At the r²SCAN level, Sn2PbSe2Te (11-20) in P3m1, No. 156 (8.6 Å thick film) shows a calculated band gap of 1.1 eV. At the r²SCAN level, a Ru_Si center (site 5 of 5) in silicon carbide (SiC) in P3m1, No. 156 (1 of 20 replaced) (remark: doubtful) shows a substitution energy of 4.0 eV.